Q: What does Boltzmann equation in r2SCAN+U give for monoclinic BaW2O6 in C2/m, No. 12 (temperature: 300) (remark: without scattering by spins)?
A: The orientation-averaged phonon thermal conductivity at T = 300 K from r²SCAN+U Boltzmann transport calculations is 3.54 W m-1 K-1, the smallest principal value of the lattice thermal conductivity tensor at 300 K from the Boltzmann transport equation with r²SCAN+U is 2.17 W m-1 K-1 and the lattice thermal conductivity anisotropy κ_max/κ_min at 300 K (r2SCAN+U, BTE) is 2.01.